Computed values

When the ligand transfer F* + Si(CH3)3(NMe2) → NMe2* + SiF(CH3)3, which hands NMe2 to a top Al atom (originally bonded to 2 O and 2 F) on fluorinated alpha-Al2O3(0001), 10.2 F/nm² (lateral cell area of 1.37 nm²) is calculated with r²SCAN+rVV10 (remark: the starting site has a lower form), the bond length of the newly formed N–Al bond in the product state is 1.74 Å.